First-principles data

Formula & Space group & System & Method & Remark & Result \\
\hline
zinc-blende InP & F-43m & Ga on In's site next to a vacancy of In, in the lowest form on its migration path & PBEsol & the same calculation in r2SCAN missed its lab check & lowest principal value of the elastic dipole tensor for q = -3, E$_F$ = E$_{VBM}$ (positive = expansive) -16.2 eV; middle eigenvalue of the elastic dipole tensor, charge state -3, E$_F$ at the valence band maximum (positive for lattice expansion) -15.8 eV; largest principal value of the elastic dipole tensor in charge state -3 with the Fermi level at the VBM (positive for lattice expansion) -14.7 eV \\
monoclinic HfO$_2$ & P2$_1$/c & Va$_{O}$–Mg$_{Hf}$, in its lowest form at each charge & DD-r2SCAN & the supercell may bias an open shell's anisotropy; a doubtful electronic state; not checked against measurements & lowest principal value of the elastic dipole tensor for q = -1, E$_F$ = E$_{VBM}$ (positive = expansive) -5.6 eV; middle eigenvalue of the elastic dipole tensor, charge state -1, E$_F$ at the valence band maximum (positive for lattice expansion) -2.7 eV; largest principal value of the elastic dipole tensor in charge state -1 with the Fermi level at the VBM (positive for lattice expansion) 3.9 eV \\
wurtzite AlN & - & Va$_{N}$–Si$_{Al}$, in its lowest form at each charge & HSE06 & not checked against measurements & lowest principal value of the elastic dipole tensor for q = +1, E$_F$ = E$_{VBM}$ (positive = expansive) -10.3 eV; middle eigenvalue of the elastic dipole tensor, charge state +1, E$_F$ at the valence band maximum (positive for lattice expansion) -4.4 eV; largest principal value of the elastic dipole tensor in charge state +1 with the Fermi level at the VBM (positive for lattice expansion) 3.9 eV \\
beta-Ga$_2$O$_3$ & - & Cl$_{O}$–C$_{O}$, in its lowest form at each charge & HSE06 & not checked against measurements & lowest principal value of the elastic dipole tensor for q = +1, E$_F$ = E$_{VBM}$ (positive = expansive) 9.1 eV; middle eigenvalue of the elastic dipole tensor, charge state +1, E$_F$ at the valence band maximum (positive for lattice expansion) 20.0 eV; largest principal value of the elastic dipole tensor in charge state +1 with the Fermi level at the VBM (positive for lattice expansion) 22.4 eV \\
beta-Si$_3$N$_4$ & P6$_3$/m & Va$_{N}$–Si$_{N}$, in its lowest form at each charge & HSE06 & the supercell may bias an open shell's anisotropy; not checked against measurements & lowest principal value of the elastic dipole tensor for q = +1, E$_F$ = E$_{VBM}$ (positive = expansive) 4.8 eV; middle eigenvalue of the elastic dipole tensor, charge state +1, E$_F$ at the valence band maximum (positive for lattice expansion) 17.9 eV; largest principal value of the elastic dipole tensor in charge state +1 with the Fermi level at the VBM (positive for lattice expansion) 25.6 eV \\
InGaZnO$_4$ & P2/m & Sn$_{Ga}$–Li$_{Zn}$, with its cations ordered, in its lowest form at each charge & DD-r2SCAN & not checked against measurements & algebraically smallest eigenvalue of P$_{ij}$, the elastic dipole tensor, in the 0 charge state (positive if the crystal expands) 5.7 eV; P$_2$ (q = 0), elastic dipole tensor eigenvalue with P$_1$ ≤ P$_2$ ≤ P$_3$ (positive for expansion) 6.1 eV; largest eigenvalue of the defect force-dipole tensor at charge 0 (positive when the defect expands the lattice) 6.2 eV \\
4H-SiC & P63mc & interstitial O, in its lowest form at each charge & r2SCAN & not checked against measurements & lowest principal value of the elastic dipole tensor for q = +1, E$_F$ = E$_{VBM}$ (positive = expansive) 6.3 eV; middle eigenvalue of the elastic dipole tensor, charge state +1, E$_F$ at the valence band maximum (positive for lattice expansion) 9.4 eV; largest principal value of the elastic dipole tensor in charge state +1 with the Fermi level at the VBM (positive for lattice expansion) 27.7 eV \\
diamond cubic Si & Fd-3m & Ga on Si's site next to Zn on Si's site, in its lowest form at each charge & DD-r2SCAN & - & lowest principal value of the elastic dipole tensor for q = -1, E$_F$ = E$_{VBM}$ (positive = expansive) -4.1 eV; middle eigenvalue of the elastic dipole tensor, charge state -1, E$_F$ at the valence band maximum (positive for lattice expansion) 8.5 eV; largest principal value of the elastic dipole tensor in charge state -1 with the Fermi level at the VBM (positive for lattice expansion) 8.5 eV \\
hexagonal GaN & - & Sb$_{Ga}$, in its lowest form at each charge & HSE06 & not checked against measurements & algebraically smallest eigenvalue of P$_{ij}$, the elastic dipole tensor, in the 0 charge state (positive if the crystal expands) 11.1 eV; P$_2$ (q = 0), elastic dipole tensor eigenvalue with P$_1$ ≤ P$_2$ ≤ P$_3$ (positive for expansion) 11.1 eV; largest eigenvalue of the defect force-dipole tensor at charge 0 (positive when the defect expands the lattice) 19.9 eV \\
low quartz (SiO$_2$) & - & P$_{O}$, in its lowest form at each charge & r2SCAN & the supercell may bias an open shell's anisotropy; not checked against measurements & algebraically smallest eigenvalue of P$_{ij}$, the elastic dipole tensor, in the 0 charge state (positive if the crystal expands) 2.4 eV; P$_2$ (q = 0), elastic dipole tensor eigenvalue with P$_1$ ≤ P$_2$ ≤ P$_3$ (positive for expansion) 3.8 eV; largest eigenvalue of the defect force-dipole tensor at charge 0 (positive when the defect expands the lattice) 11.3 eV \\
MnP-type NiSi & - & Va$_{Ni}$–Mo$_{Ni}$, in the lowest form on its migration path & PBEsol & a rival form or path lies close; not checked against measurements & lowest principal elastic dipole moment (positive sign: defect expands the lattice) -2.6 eV; second-largest principal component of the elastic dipole tensor (positive if the defect expands the lattice) 0.2 eV; highest principal component of the elastic dipole tensor, P$_{max}$ (positive for expansion of the host) 8.6 eV \\
monoclinic ZrO$_2$ & P2$_1$/c & Sb$_{Zr}$, in its lowest form at each charge & HSE06 & not checked against measurements & lowest principal value of the elastic dipole tensor for q = +1, E$_F$ = E$_{VBM}$ (positive = expansive) -8.5 eV; middle eigenvalue of the elastic dipole tensor, charge state +1, E$_F$ at the valence band maximum (positive for lattice expansion) -0.9 eV; largest principal value of the elastic dipole tensor in charge state +1 with the Fermi level at the VBM (positive for lattice expansion) 7.2 eV \\
cubic Sc$_2$O$_3$ & Ia-3 & Al$_{Sc}$, in its lowest form at each charge & r2SCAN & not checked against measurements & algebraically smallest eigenvalue of P$_{ij}$, the elastic dipole tensor, in the 0 charge state (positive if the crystal expands) -9.9 eV; P$_2$ (q = 0), elastic dipole tensor eigenvalue with P$_1$ ≤ P$_2$ ≤ P$_3$ (positive for expansion) -9.9 eV; largest eigenvalue of the defect force-dipole tensor at charge 0 (positive when the defect expands the lattice) -8.7 eV \\
α-Al2O3 & R-3c & F on O's site next to a vacancy of Al, in its lowest form at each charge & DD-r2SCAN & the supercell may bias an open shell's anisotropy; not checked against measurements & algebraically smallest eigenvalue of P$_{ij}$, the elastic dipole tensor, in the 0 charge state (positive if the crystal expands) 4.2 eV; P$_2$ (q = 0), elastic dipole tensor eigenvalue with P$_1$ ≤ P$_2$ ≤ P$_3$ (positive for expansion) 6.6 eV; largest eigenvalue of the defect force-dipole tensor at charge 0 (positive when the defect expands the lattice) 8.0 eV \\
rutile GeO$_2$ & - & B$_{i}$, in the lowest form on its migration path & HSE06 & not checked against measurements & lowest principal value of the elastic dipole tensor for q = +3, E$_F$ = E$_{VBM}$ (positive = expansive) 13.4 eV; middle eigenvalue of the elastic dipole tensor, charge state +3, E$_F$ at the valence band maximum (positive for lattice expansion) 13.4 eV; largest principal value of the elastic dipole tensor in charge state +3 with the Fermi level at the VBM (positive for lattice expansion) 15.4 eV \\
rocksalt MgO & - & B$_{Mg}$, in its lowest form at each charge & r2SCAN & not checked against measurements & lowest principal value of the elastic dipole tensor for q = +1, E$_F$ = E$_{VBM}$ (positive = expansive) 1.3 eV; middle eigenvalue of the elastic dipole tensor, charge state +1, E$_F$ at the valence band maximum (positive for lattice expansion) 1.3 eV; largest principal value of the elastic dipole tensor in charge state +1 with the Fermi level at the VBM (positive for lattice expansion) 7.6 eV \\
body-centered cubic Nb & - & Va$_{Nb}$–Pt$_{Nb}$, in the lowest form on its migration path & RPBE & the same calculation in PBEsol missed its lab check & lowest principal elastic dipole moment (positive sign: defect expands the lattice) -12.6 eV; second-largest principal component of the elastic dipole tensor (positive if the defect expands the lattice) -12.6 eV; highest principal component of the elastic dipole tensor, P$_{max}$ (positive for expansion of the host) -10.7 eV \\
wurtzite ZnO & - & H$_{i}$, in its lowest form at each charge & DD-r2SCAN & not checked against measurements & lowest principal value of the elastic dipole tensor for q = +1, E$_F$ = E$_{VBM}$ (positive = expansive) 8.3 eV; middle eigenvalue of the elastic dipole tensor, charge state +1, E$_F$ at the valence band maximum (positive for lattice expansion) 9.0 eV; largest principal value of the elastic dipole tensor in charge state +1 with the Fermi level at the VBM (positive for lattice expansion) 9.0 eV \\
CaF2-type CoSi$_2$ & - & Va$_{Si}$–Ge$_{Si}$, in the lowest form on its migration path & r2SCAN & a rival form or path lies close; not checked against measurements & lowest principal elastic dipole moment (positive sign: defect expands the lattice) -3.0 eV; second-largest principal component of the elastic dipole tensor (positive if the defect expands the lattice) -2.9 eV; highest principal component of the elastic dipole tensor, P$_{max}$ (positive for expansion of the host) -0.9 eV \\
diamond (C) & - & Va$_{C}$–As$_{C}$, in its lowest form at each charge & HSE06 & - & algebraically smallest eigenvalue of P$_{ij}$, the elastic dipole tensor, in the 0 charge state (positive if the crystal expands) -17.4 eV; P$_2$ (q = 0), elastic dipole tensor eigenvalue with P$_1$ ≤ P$_2$ ≤ P$_3$ (positive for expansion) 28.1 eV; largest eigenvalue of the defect force-dipole tensor at charge 0 (positive when the defect expands the lattice) 33.3 eV \\
rocksalt TiN & Fm-3m & Va$_{Ti}$–Cu$_{Ti}$, in the lowest form on its migration path & RPBE & a rival form or path lies close; not checked against measurements & lowest principal elastic dipole moment (positive sign: defect expands the lattice) -6.3 eV; second-largest principal component of the elastic dipole tensor (positive if the defect expands the lattice) -2.7 eV; highest principal component of the elastic dipole tensor, P$_{max}$ (positive for expansion of the host) -2.7 eV \\
wurtzite BeO & P6$_3$mc & H$_{i}$–F$_{O}$, in its lowest form at each charge & HSE06 & not checked against measurements & lowest principal value of the elastic dipole tensor for q = -2, E$_F$ = E$_{VBM}$ (positive = expansive) 16.3 eV; middle eigenvalue of the elastic dipole tensor, charge state -2, E$_F$ at the valence band maximum (positive for lattice expansion) 18.2 eV; largest principal value of the elastic dipole tensor in charge state -2 with the Fermi level at the VBM (positive for lattice expansion) 30.8 eV \\
bixbyite In$_2$O$_3$ & - & Cd$_{In}$, in its lowest form at each charge & DD-r2SCAN & the supercell may bias an open shell's anisotropy; not checked against measurements & algebraically smallest eigenvalue of P$_{ij}$, the elastic dipole tensor, in the 0 charge state (positive if the crystal expands) 1.1 eV; P$_2$ (q = 0), elastic dipole tensor eigenvalue with P$_1$ ≤ P$_2$ ≤ P$_3$ (positive for expansion) 3.4 eV; largest eigenvalue of the defect force-dipole tensor at charge 0 (positive when the defect expands the lattice) 4.3 eV \\
cuprite (Cu$_2$O) & - & H$_{i}$, in its lowest form at each charge & r2SCAN & the supercell may bias an open shell's anisotropy; not checked against measurements & algebraically smallest eigenvalue of P$_{ij}$, the elastic dipole tensor, in the 0 charge state (positive if the crystal expands) 1.0 eV; P$_2$ (q = 0), elastic dipole tensor eigenvalue with P$_1$ ≤ P$_2$ ≤ P$_3$ (positive for expansion) 1.0 eV; largest eigenvalue of the defect force-dipole tensor at charge 0 (positive when the defect expands the lattice) 2.6 eV \\
diamond-cubic Ge & Fd-3m & interstitial Ge, in its lowest form at each charge & DD-r2SCAN & - & algebraically smallest eigenvalue of P$_{ij}$, the elastic dipole tensor, in the 0 charge state (positive if the crystal expands) 7.6 eV; P$_2$ (q = 0), elastic dipole tensor eigenvalue with P$_1$ ≤ P$_2$ ≤ P$_3$ (positive for expansion) 9.5 eV; largest eigenvalue of the defect force-dipole tensor at charge 0 (positive when the defect expands the lattice) 16.2 eV \\
zinc-blende SiGe & F-43m & Pd on Si's site, an ordered alloy, in its lowest form at each charge & r2SCAN & not checked against measurements & lowest principal value of the elastic dipole tensor for q = +1, E$_F$ = E$_{VBM}$ (positive = expansive) -2.4 eV; middle eigenvalue of the elastic dipole tensor, charge state +1, E$_F$ at the valence band maximum (positive for lattice expansion) -1.4 eV; largest principal value of the elastic dipole tensor in charge state +1 with the Fermi level at the VBM (positive for lattice expansion) 6.4 eV \\
C54 TiSi2 & Fddd & Hf on Ti's site & RPBE & not checked against measurements & lowest principal elastic dipole moment (positive sign: defect expands the lattice) 4.7 eV; second-largest principal component of the elastic dipole tensor (positive if the defect expands the lattice) 5.9 eV; highest principal component of the elastic dipole tensor, P$_{max}$ (positive for expansion of the host) 6.3 eV \\
anatase TiO$_2$ & I4$_1$/amd & Co$_{i}$, in the lowest form on its migration path & HSE06 & a rival form or path lies close; the supercell may bias an open shell's anisotropy; not checked against measurements & lowest principal value of the elastic dipole tensor for q = +3, E$_F$ = E$_{VBM}$ (positive = expansive) 11.2 eV; middle eigenvalue of the elastic dipole tensor, charge state +3, E$_F$ at the valence band maximum (positive for lattice expansion) 15.4 eV; largest principal value of the elastic dipole tensor in charge state +3 with the Fermi level at the VBM (positive for lattice expansion) 16.2 eV \\
cubic BAs & F-43m & vacancy of As next to a vacancy of B, in its lowest form at each charge & r2SCAN & not checked against measurements & lowest principal value of the elastic dipole tensor for q = +1, E$_F$ = E$_{VBM}$ (positive = expansive) -0.4 eV; middle eigenvalue of the elastic dipole tensor, charge state +1, E$_F$ at the valence band maximum (positive for lattice expansion) -0.4 eV; largest principal value of the elastic dipole tensor in charge state +1 with the Fermi level at the VBM (positive for lattice expansion) 3.5 eV \\
A-La$_2$O$_3$ & - & Va$_{La}$–Zn$_{La}$, in the lowest form on its migration path & r2SCAN & the pair may not be bound; a rival form or path lies close; not checked against measurements & lowest principal value of the elastic dipole tensor for q = -4, E$_F$ = E$_{VBM}$ (positive = expansive) -1.3 eV; middle eigenvalue of the elastic dipole tensor, charge state -4, E$_F$ at the valence band maximum (positive for lattice expansion) 3.4 eV; largest principal value of the elastic dipole tensor in charge state -4 with the Fermi level at the VBM (positive for lattice expansion) 5.9 eV \\